LaI<sub>2</sub>, 2D sheet | PBE+D3 | density of states N(E) averaged over approximately E<sub>F</sub> ± 0.2 eV 0.402 states/eV per atom